DFT results

| Crystal | Case | Functional | Remark | Equivalent sphere diameter above which it is more stable than the rutile (P42/mnm) phase (at that phase's density) [nm] |
|---|---|---|---|---|
| Wulff-shaped particle of brookite (Pbca) TiO2 | bare, from bulk and surface energies alone | r2SCAN+rVV10 | this method missed its lab check; probably wrong, as the bulk phases come out in the wrong order | 6.2 |